{"compound": "monoclinic Ag3Al", "space_group": "C2/c", "system": "neutral Vac_Ag defect (next to 8 Ag and 4 Al), 32 atoms per supercell", "method": "r2SCAN meta-GGA", "DOS within ~0.4 eV of EF [states/eV per atom]": 0.289}
{"compound": "rhombohedral Mg2IrCu3", "space_group": "R-3m", "system": "neutral Mg_Ir defect, 24 atoms per supercell", "method": "DFT (PBEsol)", "DOS within ~0.4 eV of EF [states/eV per atom]": 0.381}
{"compound": "black P", "method": "r2SCAN+rVV10", "DOS within ~0.4 eV of EF [states/eV per atom]": 0.038}
{"compound": "trigonal Hf3S5Te", "space_group": "P3m1", "system": "Sb_Te defect, substituted fraction x = 1/4", "method": "OFR2", "DOS within ~0.4 eV of EF [states/eV per atom]": 0.197}
{"compound": "tetragonal Mg4Ag3In", "space_group": "P4/mmm", "method": "HSE06 hybrid DFT", "DOS within ~0.4 eV of EF [states/eV per atom]": 0.234}
{"compound": "Sr5InGe2", "space_group": "Fmmm", "method": "OFR2", "DOS within ~0.4 eV of EF [states/eV per atom]": 0.745}
{"compound": "CoPdSi4", "space_group": "R-3m", "system": "neutral Pd vacancy, 24-atom cell", "method": "rSCAN", "DOS within ~0.4 eV of EF [states/eV per atom]": 0.260}
{"compound": "tetragonal Pt3Se4", "space_group": "I41/amd", "system": "Ni_Pt defect (6-fold site), substituted fraction x = 1/12", "method": "HSE06 hybrid DFT", "DOS within ~0.4 eV of EF [states/eV per atom]": 0.246}